Computed values

We ran r²SCAN on monoclinic VTaO₄F₂ in P2₁ and found that its E_form is -2.85 eV atom⁻¹.
We ran r²SCAN on rhombohedral Zr₄La₂C₅ in R3̄m and found that its E_form is -0.72 eV atom⁻¹.
We ran optB86b-vdW on TlSbF8 in P-1 and found that its E_form is -2.10 eV atom⁻¹.
When trigonal Bi₂Mg₂Ba in P3̄m1 is calculated with r²SCAN+rVV10, the E_form is -0.79 eV atom⁻¹.